First-principles data

Calculations on Re2WZrN6 (space group R3, no. 146) with hybrid DFT (HSE06) yield a computed band-gap energy of 0.00 eV.

With hybrid DFT (HSE06), we obtain for Na3Nb3MoTe8 (space group P63/mmc) a computed band-gap energy of 1.05 eV.

Calculations on MgHfN2 (space group I41/amd) with hybrid DFT (HSE06) yield a computed band-gap energy of 1.78 eV.

With hybrid DFT (HSE06), we obtain for Ga3ScO5 (space group C2/m, no. 12) a computed band-gap energy of 3.83 eV.